Calculated properties

## low-density a-InGaZnO4 model with ρ = 5.53 g·cm⁻³, Ga atom (neighbours O at 1.83, 1.83 and 1.86 Å; H at 1.64 Å; nearest metal Zn at 3.09 Å; 1.64 Å from the defect) at an O vacancy holding two H (charge +2; as one H on metal and a hydroxyl; the missing O was bonded to 1 Ga and 2 Zn; nearest metals Ga at 2.1 Å, Zn at 2.2 Å, Zn at 2.5 Å, Zn at 3.3 Å and Ga at 3.9 Å)
LAK ΔSCF on r2SCAN geometries results
remark: not checked against measurements; a learned potential made the glass; without the cell's charged background, about 0.2 eV higher per unit of positive charge
core-level Ga 2p binding-energy shift (relative to its element's mean in the defect-free film): -0.06 eV